Simulation summary

crystal	symmetry	theory	result
LaAu4Ga	#63	DFT-r2SCAN	imaginary part of the dielectric constant due to interband transitions at 0.5 eV 90; imaginary part of the dielectric constant due to interband transitions at 0.75 eV 59; imaginary part of the dielectric constant due to interband transitions at 1 eV 50; imaginary part of the dielectric constant due to interband transitions at 1.25 eV 33; imaginary part of the dielectric constant due to interband transitions at 1.5 eV 25; imaginary part of the dielectric constant due to interband transitions at 2 eV 14
LaAcO2(O2)	#8	r2SCAN shifted to the HSE06 gap	principal index of refraction at λ = 589 nm with vibration direction 46° from c 1.93; refractive index along the b axis at 589 nm 1.93; n(589 nm) at 39° from the a axis 2.02
ordered AgTe0.5Se0.5	#1	r2SCAN+rVV10	V/N 26.0 Å³ per atom
Sr3Ti5O12	#15	r2SCAN+U shifted to the HSE06 gap	refractive index in the long-wavelength limit 2.02; electronic contribution to the dielectric constant 4.07; n(589 nm) 2.11; direct optical absorption onset E_onset at 1 μm⁻¹ 2.51 eV; computed onset–gap separation (E_onset − E_gap) 0.13 eV; direct optical absorption onset E_onset at 10 μm⁻¹ 5.64 eV
Rb2CaYbSb2	#115	r2SCAN+rVV10	electron DOS mass mde 1.3 m0; NC (300 K) 3.9e+19 cm^-3; energy distance from the lowest conduction band to the next 0.00 eV; ΔE(VB1–VB2) 0.00 eV
Y6MgTe8	#225	r2SCAN+rVV10	ε′(633 nm) 2.3; imaginary relative permittivity (2nk) at 633 nm 1.8
Ca2CoPtN	#123	DFT-r2SCAN	size of the spin moment per cobalt atom with spin-orbit interaction included 1.40 μ_B
CrV3O9	#15	r2SCAN+U	Bader volume averaged over Cr sites 7.6 Å^3; Bader volume averaged over V sites 7.7 Å^3; Bader volume averaged over O sites 17.1 Å^3
YCu	#63	DFT-r2SCAN	Bader volume averaged over Y sites 17.8 Å^3; Bader volume averaged over Cu sites 25.3 Å^3
Y2GaP	Cmcm	DFT-r2SCAN	elastic constant C11 124 GPa; elastic constant C12 54.7 GPa; elastic constant C13 55.3 GPa; elastic constant C22 143 GPa; elastic constant C23 35.7 GPa; elastic constant C33 151 GPa
LaMnO3	Pm-3m	r2SCAN+U	ε′(633 nm) 0.67; imaginary relative permittivity (2nk) at 633 nm 3.2
La3Ir7Ga2	#166	DFT-r2SCAN	ε′(633 nm) -7.5; imaginary relative permittivity (2nk) at 633 nm 30
Rb4Ce3ScS8	#166	r2SCAN+rVV10 shifted to the HSE06 gap	real part of the refractive index at 589 nm with the electric field perpendicular to c 2.13; nc(589 nm) 2.01
Pd(NH3)2(NO2)2	#2	DFT-HSE06	computed minimum direct band gap 4.09 eV; computed band gap including spin-orbit coupling 3.75 eV
Ni2FeTe2	#11	DFT-r2SCAN	Fe magnetic moment 2.94 μ_B
AgBiOTe	#129	r2SCAN shifted to the HSE06 gap	real part of the refractive index at 589 nm with the electric field perpendicular to c 4.02; nc(589 nm) 4.93